DFT results

chalcopyrite zinc tin nitride, (110) surface plane, film thickness 5.0 Å by PET-OMat-S+D3(BJ) (machine-learned potential) → surface energy 1.83 J/m2
TaNb3O8 in Immm, #71, (001) surface plane, film thickness 3.5 Å by MACE-MPA-0 (machine-learned potential) → surface energy 1.23 J/m2
WNi2 in Immm, (110) surface, 6.4 Å film by HSE06 hybrid DFT (remark: doubtful: it includes the strain energy of another functional's geometry) → surface energy 2.71 J/m2
ScGeTaO6 in P42nm, #102, (100) surface plane, film thickness 9.3 Å by r2SCAN meta-GGA → surface energy 1.20 J/m2
CuZrF6 in C2/m, (100) surface, 8.6 Å film by DFT (PBEsol) → surface energy 0.55 J/m2
Au2Ag in I4/mmm, #139, (001) surface plane, film thickness 6.1 Å by SevenNet-0 (machine-learned potential) → surface energy 0.72 J/m2
In3Ga2As3Sb2 in Imm2, #44, (100) surface plane, film thickness 8.6 Å by DFT (PBEsol) → surface energy 0.47 J/m2
Nb4O5 in P42/nmc, (001) surface, 4.8 Å film by BLYP (remark: doubtful: it includes the strain energy of another functional's geometry) → surface energy 1.70 J/m2